At the DFT-HSE06 level, Pd_Al in α-Al2O3 (total spin moment of 2 μB in the -1 charge state and 1 μB in the -2 charge state) (remark: such energies were too low in their lab check) shows a photon energy of vertical emission on electron capture at charge -1, if radiative of 0.88 eV, an E_opt (vertical), electron photoionization to the conduction band from charge -2 of 3.90 eV, an E_em for hole capture at q = -2 (vertical, if radiative) of 4.21 eV and a vertical photoionisation energy for hole release from charge state -1 of 7.23 eV. At the DFT-r2SCAN level, Rh on Hf's site in monoclinic HfO2 (P21/c) (net spin 1 μB at charge -2 and 0 μB at charge -3, in a metastable form at charge -2) (remark: such energies were too low in their lab check) shows a photon energy of vertical emission on electron capture at charge -2, if radiative of 0.40 eV and an E_opt (vertical), electron photoionization to the conduction band from charge -3 of 2.14 eV. According to DFT-r2SCAN, As_N in β-Si3N4 (at the N site with 3 Si neighbors (average distance 1.74 Å), spin moment 1 μB in the +1 charge state and 0 μB in the 0 charge state, with the +1 charge state in a metastable structure) (remark: one charge is never the lowest (negative U); such energies were too low in their lab check) has a photon energy of vertical emission on electron capture at charge +1, if radiative of 3.31 eV and a vertical photoionisation energy for hole release from charge state +1 of 1.68 eV. According to DD-r²SCAN, Be_i in diamond cubic Si (net spin moment: 1 μB for charge +1, 0 μB for charge 0, metastable defect configuration for charge 0) (remark: such values missed their lab check) has a photon energy of vertical emission on electron capture at charge +1, if radiative of 0.18 eV, an E_opt (vertical), electron photoionization to the conduction band from charge 0 of 0.27 eV, an E_em for hole capture at q = 0 (vertical, if radiative) of 0.87 eV and a vertical photoionisation energy for hole release from charge state +1 of 0.96 eV.